Calculated properties

spinel Y2MgS4 (Fd-3m), Ho atom occupying an Y lattice site (Ho_Y) by r2SCAN with HSE06 band edges -> unpaired electrons outside 4f shells (charge +1) 1, unpaired electrons outside 4f shells (charge 0) 0.00